Calculations on Hg2Mg5Se7 (space group R3m) with PBEsol+D3 (remark: doubtful: it includes the strain energy of another functional's geometry) yield a formation energy from the elements of -0.9 eV atom⁻¹.

Calculations on B6P5As (space group Cm) with HSE06 (remark: doubtful: it includes the strain energy of another functional's geometry) yield a formation energy from the elements of -0.4 eV atom⁻¹.

Calculations on In3P2Sb (space group I4/mmm) with r2SCAN+SOC yield a formation energy from the elements of 0.0 eV atom⁻¹.

Calculations on CuNi2Ti3 (space group P-3m1) with SCAN+rVV10 (remark: doubtful: it includes the strain energy of another functional's geometry) yield a formation energy from the elements of -0.3 eV atom⁻¹.

With r²SCAN, we obtain for FeLi4N2 (space group Immm) a formation energy from the elements of -0.4 eV atom⁻¹.

With r²SCAN, we obtain for Pt2NpGe2 (space group I4/mmm) (remark: not the ground state; doubtful: it includes the strain energy of another functional's geometry) a formation energy from the elements of -0.7 eV atom⁻¹.

Calculations on Cr2TiB4 (space group Immm) with r²SCAN yield a formation energy from the elements of -0.6 eV atom⁻¹.

With N12, we obtain for CdBe3S3Te (space group R3m) a formation energy from the elements of -0.5 eV atom⁻¹.

With LDA, we obtain for InSc2S (space group P63/mmc) a formation energy from the elements of -1.4 eV atom⁻¹.

Calculations on La2PBr2 (space group P-3m1) with MACE-MPA-0 (machine-learned potential) (remark: doubtful: it includes the strain energy of another functional's geometry) yield a formation energy from the elements of -2.0 eV atom⁻¹.

With PET-OMAD-S (machine-learned potential), we obtain for CaScS2 (space group R-3m) a formation energy from the elements of -2.1 eV atom⁻¹.

Calculations on ZrHfN2 (space group P-6m2) with MACE-MPA-0 (machine-learned potential) yield a formation energy from the elements of -1.7 eV atom⁻¹.

Calculations on Mg2Cd3Te5 (space group R3m) with r²SCAN yield a formation energy from the elements of -0.8 eV atom⁻¹.

With HSE06+D3(BJ), we obtain for NbTiTe (space group P4/nmm) (remark: doubtful: it includes the strain energy of another functional's geometry) a formation energy from the elements of -0.5 eV atom⁻¹.

Calculations on Sn5SSe8Te (space group P3m1) with PET-MAD-S 1.6 (machine-learned potential) (remark: doubtful: it includes the strain energy of another functional's geometry) yield a formation energy from the elements of -0.4 eV atom⁻¹.

Calculations on CsPO2 (space group P3121) with TPSS yield a formation energy from the elements of -1.8 eV atom⁻¹.